{"compound": "Bi2Te3Y2", "space_group": "R-3m", "method": "r2SCAN+D4", "formation energy [eV/atom]": -1.14}
{"compound": "AuRbZn2", "space_group": "R-3m", "method": "DFT (r2SCAN)", "magnetic moment [μB/atom]": 0.00}
{"compound": "LaSeBr", "space_group": "P21/c", "method": "r2SCAN+rVV10", "lattice thermal conductivity in its worst direction at 300 K by the Boltzmann equation in r2SCAN [W/(m K)]": 0.89, "share of the lattice thermal conductivity that is tunnelling between modes in r2SCAN with dispersion forces at 300 K [%]": 13, "mean width of the phonons, as a share of their frequency, in r2SCAN with dispersion forces at 300 K [%]": 2.5, "ratio of the best direction's lattice thermal conductivity to the worst's at 300 K by the Boltzmann equation in r2SCAN": 1.71, "free path beyond which half of the heat is carried at 300 K by the Boltzmann equation in r2SCAN [nm]": 5.7, "mean lattice thermal conductivity with one isotope of each element at 300 K by the Boltzmann equation in r2SCAN [W/(m K)]": 1.22}
{"compound": "AuBrCl2", "space_group": "C2/c", "method": "hybrid DFT (HSE06)", "calculated band gap [eV]": 1.80}
{"compound": "Cu4Ga3Nb6", "space_group": "P212121", "method": "DFT-PBEsol", "spin polarisation of the current, negative for the minority spin [%]": 0.0}
{"compound": "Li2SiZn", "space_group": "F-43m", "method": "DFT (r2SCAN)", "magnetic moment [μB/atom]": 0.00}
{"compound": "Be4NaO7Ta", "space_group": "F-43m", "method": "hybrid DFT (HSE06)", "calculated least direct gap [eV]": 5.81}
{"compound": "Ag2P4Rb", "space_group": "I4/mmm", "method": "DFT (r2SCAN)", "density [g/cm³]": 4.45, "energy above competing phases [meV/atom]": 78, "cohesive energy [eV/atom]": 3.05, "states at Fermi level [per eV per atom]": 0.22}
{"compound": "CaZn(AsO4)(OH)", "space_group": "P212121", "method": "r2SCAN+rVV10", "formation energy [eV/atom]": -2.02}
{"compound": "Cr2N", "space_group": "P-31m", "method": "DFT (r2SCAN)", "density [g/cm³]": 6.26, "energy above competing phases [meV/atom]": 170, "cohesive energy [eV/atom]": 4.33, "states at Fermi level [per eV per atom]": 0.34, "lab value": "density = 6.51 g/cm³ (X-ray density), cohesive energy = 4.78 eV per atom (hexagonal, atomization enthalpy at 298 K, thermochemical cycle)"}
{"compound": "Li5P", "space_group": "P6/mmm", "method": "DFT (r2SCAN)", "highest vibration at Γ, without the longitudinal shift [cm⁻¹]": 485, "lowest optical vibration [cm⁻¹]": -73}
{"compound": "CdIn4Lu2Sn", "space_group": "I4/mmm", "method": "r2SCAN+rVV10", "volume [Å³/atom]": 23.2}
{"compound": "Na2Li4Br3Cl3", "space_group": "P1", "method": "DFT (r2SCAN)", "volume [Å³/atom]": 24.9}
{"compound": "Mo2Nb7Pd", "space_group": "R-3m", "method": "rev-vdW-DF2", "formation energy [eV/atom]": -0.08}
{"compound": "Ge2O6Si", "space_group": "C2", "method": "DFT (r2SCAN)", "formation energy [eV/atom]": -2.17}
{"compound": "PbZrS2", "space_group": "P63/mmc", "method": "DFT (r2SCAN)", "density [g/cm³]": 6.00, "energy above competing phases [meV/atom]": 14, "cohesive energy [eV/atom]": 4.94, "states at Fermi level [per eV per atom]": 0.50}